Crystal; Symmetry; System; Functional; Result
Zn2SrF6; P-31m, no. 162; -; r2SCAN; static dielectric constant 7.5
Al5In2Sb4As3; R3m, no. 160; at 2 GPa; LC-ωPBE+SOC; calculated smallest direct gap 5.467 eV